{"formula": "amorphous oxide of In and Zn in the atomic ratio 5:1", "case": "O atom (bonded to 4 In; 3.11 Å from the defect) at interstitial H (charge -1; as a hydroxyl; nearest metals In at 2.5 Å, In at 2.5 Å, In at 2.6 Å, In at 2.9 Å and In at 2.9 Å)", "xc": "HSE06 on r2SCAN geometries", "remark": "such values missed their lab check; a learned potential made the glass; the structure isn't a minimum in HSE06; it may ionize in a larger cell; metals trap two of the electrons, and in HSE06 such forms are almost never as stable as charge +1; includes a lasting rearrangement of the glass", "¹⁷O quadrupolar coupling constant C_Q [MHz]": 2.63}